First-principles data

formula  space group  case  functional  remark  smallest-magnitude principal value of the ⁹⁹Tc hyperfine tensor [MHz]  middle-magnitude principal component of the technetium-99 hyperfine interaction [MHz]  ⁹⁹Tc principal hyperfine coupling constant of largest magnitude [MHz]  core-electron part of the hyperfine constant A_iso(⁹⁹Tc) [MHz]
rutile GeO2  P4_2/mnm, tetragonal  Tc incorporated on the Ge sublattice (Tc_Ge), charge +2, spin 1/2, about D2h symmetry, nucleus: Tc with 6 O at 1.88 Å, part of the defect and with the most spin  HSE06  transition-metal guests' couplings missed their lab check; the orbital term is left out, and may be large  -87.5  -144  -523  -88.2